AsNbPTa (No. 8), +3% shear deformation between [100] and [010]; SevenNet-0 (machine-learned potential); strain energy: 2.880 meV/atom; shear stress: 1.824 GPa
Cr4Mo2V3 (No. 164); PET-OMat-S (machine-learned potential); heat of formation: -0.1 eV/atom
As2Bi3Ga3In2 (No. 44), +0.75% equibiaxial strain in (001); r2SCAN meta-GGA; average volume per atom: 31 Å3/atom
In2Lu6O (No. 225), -1% equibiaxial strain in (001); r2SCAN meta-GGA; density ρ: 10.44 g/cm3; average nearest-neighbour interatomic distance: 2.552 Å; min. In–1NN distance: 3.294 Å; distance from indium to the furthest atom in its first coordination sphere: 3.326 Å; ε⊥ (normal to the (001) plane): 0.908 %
B2Fe5 (No. 65); mBEEF (remark: doubtful: it includes the strain energy of another functional's geometry); heat of formation: -0.2 eV/atom
MgPb4SSe4 (No. 87), +1% equibiaxial strain in (001); r2SCAN meta-GGA (remark: doubtful: the k-points may have missed a band edge, or a crossing of bands); calculated minimum direct band gap: 1.357 eV
Mg2GeSiO6 (Cc), +2.4% uniaxial strain along [001], other dimensions held; DFT-LDA; calculated minimum direct band gap: 3.387 eV
Mn4FeCoAl6 (Amm2); DFT (PBEsol); calculated energy gap: 0.0 eV
LuRbTe2 (No. 194); HSE06 hybrid DFT; elastic stiffness constant C33: 53.03 GPa; elastic stiffness constant C44: 17.60 GPa; νH: 0.247; longitudinal wave speed cL in a polycrystal: 3.019 km/s; transverse acoustic velocity vT in polycrystalline form: 1.751 km/s; θD from elastic constants: 174.5 K
Cl2Po (No. 123), P4/mmm before relaxation; r²SCAN+SOC (remark: doubtful: it includes the strain energy of another functional's geometry); heat of formation: -0.4 eV/atom
MgNbRu2 (No. 225); DFT (PBEsol); density ρ: 8.921 g/cm3; average nearest-neighbour interatomic distance: 2.683 Å; a: 6.195 Å; average of the 8 shortest interatomic distances from the Mg site: 2.683 Å
YNi2 (Fd-3m); AM05; calculated energy gap: 0.0 eV